[GGA-PBEsol] Al2 In1 Zn4 (space group #12) (remark: without LO-TO splitting): highest zone-center phonon frequency = 369 cm-1
[GGA-PBEsol] Ga1 La1 Si2 (space group #164) (remark: without LO-TO splitting): highest zone-center phonon frequency = 351 cm-1
[rVV10] silicon ditelluride (SiTe2) (space group #72), +1.5% biaxial strain in the (001) plane, other dimensions held (remark: without LO-TO splitting): highest zone-center phonon frequency = 381 cm-1
[HSE12] digallium pentatelluride (Ga2Te5) (space group #87), +2.25% uniaxial strain along [100] (remark: without LO-TO splitting): highest zone-center phonon frequency = 240 cm-1
[HSE06 hybrid DFT] Ga1 Ir1 Rh1 Zn1 (space group #216) (remark: without LO-TO splitting): highest zone-center phonon frequency = 223 cm-1
[GGA-PBEsol] Ni1 O6 S1 Sr1 (space group #149) (remark: without LO-TO splitting): highest zone-center phonon frequency = 756 cm-1
[DFT-LDA] CuTlTe2 (space group I-42d) (remark: without LO-TO splitting): highest zone-center phonon frequency = 193 cm-1
[HSE06 hybrid DFT] Au3 Cu1 (space group #139) (remark: without LO-TO splitting): highest zone-center phonon frequency = 152 cm-1
[PET-OMat-S (machine-learned potential)] AuInSb2 (space group P4/mmm) (remark: without LO-TO splitting): highest zone-center phonon frequency = 111 cm-1
[DFT-LDA] K1 Na2 P1 (space group #59) (remark: without LO-TO splitting): highest zone-center phonon frequency = 240 cm-1
[r2SCAN+D3(BJ)] VTi2Se6 (space group R-3), on the lattice of SnTi2Se6 (remark: without LO-TO splitting): highest zone-center phonon frequency = 271 cm-1
[MACE-MPA-0 (machine-learned potential)] TiTaGaC (space group P-3m1) (remark: without LO-TO splitting): highest zone-center phonon frequency = 580 cm-1
[r2SCAN meta-GGA] Ga1 Pt1 Zr1 (space group #194) (remark: without LO-TO splitting): highest zone-center phonon frequency = 252 cm-1
[GGA-PBEsol] Nb1 Pd1 S2 (space group #166) (remark: without LO-TO splitting): highest zone-center phonon frequency = 475 cm-1
[r2SCAN meta-GGA] As4 Ir1 Ni1 Ru2 Sr2 (space group #21), -1.2% biaxial strain in the (010) plane (remark: without LO-TO splitting): highest zone-center phonon frequency = 284 cm-1
[HSE06 hybrid DFT] CsCl-type RhIn (space group Pm-3m), +1.6% biaxial strain in the (110) plane (remark: without LO-TO splitting): highest zone-center phonon frequency = 183 cm-1